Computed values

Calculations on solid Zn2(C9H18NO)2(Et)2 (C9H18NO has SMILES CC1(C)CCCC(C)(C)N1[O-]) (molecular crystal, space group P-1, 1 formula unit per primitive cell, an ordered model of a disordered crystal) with rev-vdW-DF2 yield an average length of the Zn–O bonds of 1.977 angstrom, an average length of the Zn–C bonds of 1.950 angstrom, a shortest nonbonded H...H distance between molecules of 2.00 angstrom, a shortest non-bonded C...H distance between molecules of 2.76 angstrom and a shortest nonbonded C...C distance between molecules of 3.77 angstrom.